- OsLa (P6₃/mmc, No. 194), (213̄0) surface: LDA work function φ 3.02 eV
- TaTi₅C₂N₄ (Cmmm, No. 65): r2SCAN atomic volume 9.9 A^3/atom
- Co₂Ca₂O₅ (Pnma, No. 62): r²SCAN+U net magnetization 0.22 T, absolute spin polarisation at the Fermi level 81 %, lowest energy among non-FM spin configurations, referenced to FM -38 meV per magnetic atom
- Cu₁₀Ag₁₂Li₁₂Se₃I₃₂ (P2, No. 3), (001) surface: r2SCAN H adsorption energy (r2SCAN) 1.02 eV, CO adsorption energy using the regularized-restored SCAN (r²SCAN) functional -0.94 eV, r²SCAN adsorption energy difference ΔE_H − ΔE_CO 1.95 eV
- Cr₃Al₇Te₁₄ (P3̄, No. 147): r²SCAN+rVV10 (remark: the magnetic order is undecided) largest atom-resolved magnetic moment 3.55 μ_B, net magnetization 0.18 T, absolute spin polarisation at the Fermi level 100 %, lowest energy among non-FM spin configurations, referenced to FM 0.0 meV per magnetic atom
- Mg₃PbCs₄I₁₂ (R3̄m, No. 166), (011̄5) surface: r2SCAN surface energy σ 0.11 J m⁻²
- SrTi(BO3)2 (R-3): r²SCAN+rVV10 bulk modulus K 124 GPa
- GaAl2N3 (Cmc21): a fit to the RPA's screening (on r²SCAN's bands) inverse range of the dielectric screening 1.40 Å⁻¹